Within r²SCAN, Ge at the Σ7 (321)[-111] symmetric tilt grain boundary in bcc Mo (substituting on the most open Mo site, one solute atom per 0.93 nm²) (remark: this method missed its lab check) is found to have a segregation energy from a substitutional site in bulk Mo (negative if bound) of -0.27 eV.